With HSE06, we obtain for NbSiP in No. 129 (shear strain of +3% between the [001] and [110] directions) a lowest zone-center optical phonon frequency (negative if imaginary) of 129.3 cm^-1. Calculations on ordered SrZn0.5Cd0.5OSe in No. 8 (with the lattice vectors of Sr2ZnCdO2Te2) with r²SCAN yield a lowest zone-center optical phonon frequency (negative if imaginary) of 50.92 cm^-1, a direction-averaged optical dielectric constant of 4.637 and a mean long-wavelength refractive index of 2.153. Calculations on La6MoO12 in No. 148 (under an applied pressure of 2 GPa) with PBEsol yield a lowest zone-center optical phonon frequency (negative if imaginary) of 85.99 cm^-1, a direction-averaged optical dielectric constant of 5.078, a mean long-wavelength refractive index of 2.253 and a birefringence (ne − no) of -0.080. With PBEsol, we obtain for Ni3PtN in No. 221 a lowest zone-center optical phonon frequency (negative if imaginary) of 114.8 cm^-1. Calculations on ordered Ge0.875Si0.125 in No. 8 (shear strain of +6.75% between the [100] and [010] directions) with Tersoff (force field) yield a lowest zone-center optical phonon frequency (negative if imaginary) of 105.8 cm^-1. With PBEsol, we obtain for ZrNbMo4 in No. 164 a lowest zone-center optical phonon frequency (negative if imaginary) of 165.9 cm^-1. Calculations on Cu2CdZrS2Se2 in No. 42 with SevenNet-0 (machine-learned potential) yield a lowest zone-center optical phonon frequency (negative if imaginary) of 35.44 cm^-1. Calculations on LiClF2 in No. 12 with PBEsol yield a lowest zone-center optical phonon frequency (negative if imaginary) of 117.4 cm^-1, a direction-averaged optical dielectric constant of 2.802 and a mean long-wavelength refractive index of 1.674.